Calculated properties

SevenNet-0 (machine-learned potential) gives LaYIr4 (space group F-43m) a volume of 18.9 Å³/atom.